Calculated properties

At the DFT-PBEsol level, In4AlP4Sb [Imm2] (remark: doubtful: the gap is so narrow that the bands may be inverted) shows a reciprocal of the direction-averaged inverse hole effective mass of 0.106 m_e. At the DFT-r2SCAN level, GaAl3As2PSb [Pm] shows a volume of 24 Å³ per atom. At the DFT-PBEsol level, SrCaAu2P2 [Imm2] shows an arithmetic mean of the Voigt and Reuss shear moduli of 37.83 GPa, a Young's modulus (Voigt–Reuss–Hill average) of 96.97 GPa, a highest zone-center phonon frequency of the computed cell of 324.0 1/cm, an energy of mixing ΔE_mix (reference states: SrAuP and CaAuP, both in space group P63/mmc) of 9.155 meV atom⁻¹, a polycrystalline Poisson's ratio ν (Hill average) of 0.281 and a polycrystalline longitudinal sound velocity of 4.059 km/s. At the r2SCAN+D3(BJ) level, NbWSSe3 [P3m1] (at 4 GPa) shows a volume of 19 Å³ per atom.